Computed values

When CsPF6 in F-43m is calculated with r2SCAN, the B0 is 8 GPa.

We ran PBEsol on CaFeAs2 in P21/m and found that its B0 is 68 GPa.

When Ba₃ZrMo₂O₉ in C2, no. 5 is calculated with r2SCAN+U, the B0 is 168 GPa.

When Ba6Hf3TaMoTcO18 in P4mm is calculated with r2SCAN, the B0 is 172 GPa.

When TiBO₃ in C2/c, no. 15 is calculated with r2SCAN, the B0 is 192 GPa.

We ran r2SCAN on Ag3(HSeO4)(SeO4) in P1 and found that its B0 is 30 GPa.

We ran r2SCAN on TiFeRu2 in Fm-3m and found that its B0 is 225 GPa.

When Mn2RhO6 in P42/mnm is calculated with r2SCAN, the B0 is 259 GPa.

When LiBa₄MnWTeO₁₂ in P-3m1, no. 164 is calculated with r2SCAN+U, the B0 is 93 GPa.

When La₂Ru₂RhGe in C2/m, no. 12 is calculated with r2SCAN, the B0 is 131 GPa.

We ran PBEsol on Ti₂CrGa₅ in P4/mmm, no. 123 and found that its B0 is 133 GPa.

We ran r2SCAN+rVV10 on BaIrO₅ in P-1, no. 2 and found that its B0 is 70 GPa.

We ran r2SCAN+U on Mn₆CrO₇ in P-4m2, no. 115 and found that its B0 is 121 GPa.

We ran PBEsol on Fe₁₅Ni₁₇ in R-3m, no. 166 and found that its B0 is 209 GPa.

We ran r2SCAN on Zr6Ta2NbC2N7 in P63mc and found that its B0 is 283 GPa.

When hexacelsian (BaAl₂Si₂O₈) in P-3, no. 147 is calculated with r2SCAN+rVV10, the B0 is 93 GPa.

We ran r2SCAN on SrFe₂S₄ in I422, no. 97 and found that its B0 is 39 GPa.

When W₃Ni₃SiP₂ in P-62m, no. 189 is calculated with r2SCAN, the B0 is 272 GPa.

When Zr₂TaFe₆ in P-3m1, no. 164 is calculated with r2SCAN, the B0 is 153 GPa.

We ran r2SCAN on φ-Mn₃Al₁₀ and found that its B0 is 102 GPa.

We ran r2SCAN on FeIr in Pm-3m, no. 221 and found that its B0 is 258 GPa.

We ran r2SCAN on Co₂Rh in P6₃/mmc, no. 194 and found that its B0 is 233 GPa.

When GeSi in Pmma, no. 51 is calculated with r2SCAN+rVV10, the B0 is 87 GPa.

When Ti6MnSb in Pm-3 is calculated with PBEsol, the B0 is 121 GPa.

When L12 CoNi₃ in Pm-3m, no. 221 is calculated with r2SCAN, the B0 is 213 GPa.

We ran r2SCAN on LaTbMgGa in F-43m, no. 216 and found that its B0 is 50 GPa.

When Tl₂PbIn₂Te₃ in I4cm, no. 108 is calculated with r2SCAN+rVV10, the B0 is 32 GPa.

When PbSn₆GeS₈ in Cm, no. 8 is calculated with r2SCAN+rVV10, the B0 is 31 GPa.

We ran r2SCAN+rVV10 on PdTe₄ in Pmna, no. 53 and found that its B0 is 41 GPa.

When orthorhombic Gd₂Si₂O₇ in Pnma, no. 62 is calculated with r2SCAN, the B0 is 117 GPa.

We ran r2SCAN+U on Li2FeP4O12 in Pc and found that its B0 is 61 GPa.

We ran r2SCAN on Ni₅H₄ in R-3m, no. 166 and found that its B0 is 219 GPa.